formula, space group, case, functional, ionization potential [eV]
Ge1 Lu1 Se3, P21/c, (100)-oriented surface, r²SCAN+rVV10, 6.08
chalcopyrite CuBS2, -, (110)-oriented surface, r2SCAN meta-GGA, 5.54
wadsleyite (Mg2SiO4), Imma, (001)-oriented surface, r2SCAN meta-GGA, 6.95
BiCdSbO6, P312, (0001) surface, r2SCAN meta-GGA, 7.64
Cu1 Lu1 S3 Sr1, Cmcm, (130)-oriented surface, r2SCAN meta-GGA, 4.23
Cd1 O6 Pb1 Te1, P-31c, (0001)-oriented surface, r²SCAN+rVV10, 7.72
Sr4Ti5O14, C2/m, (100) surface, r²SCAN+U, 5.46
As2 Mg4 Te3 Zn2, P63/mmc, (11-20)-oriented surface, r²SCAN+rVV10, 5.16